Computed values

Within TASK, Si_Hf near the a-HfO2/a-In3GaZn2O8 interface (2.5 Å into the amorphous HfO2 from interface 1, at a site bonded to 8 O) (remark: one site in one model; one charge is only metastable; the glass itself may hold the carrier; involves a charge at which the stack's own anions bond to each other; not converged with the cell's size; the same calculation in HSE06 missed its lab check) is found to have a +4/+3 trap level above the valence band edge of amorphous In3GaZn2O8 of -0.90 eV, a +4/+2 trap level above the valence band edge of amorphous In3GaZn2O8 of -0.66 eV, a +3/+2 trap level above the valence band edge of amorphous In3GaZn2O8 of -0.41 eV and a +2/0 trap level above the valence band edge of amorphous In3GaZn2O8 of -0.13 eV.
Within HISS, N on O's site with added H near the interface of amorphous Al2O3 on amorphous In3GaZn2O8 (6.9 Å into the amorphous In3GaZn2O8 from interface 1) (remark: one site in one model; a metastable level in HSE06; its depth differs with its charge; the same calculation in HSE06 missed its lab check) is found to have a +2/+1 trap level above the valence band edge of amorphous In3GaZn2O8 of 2.07 eV.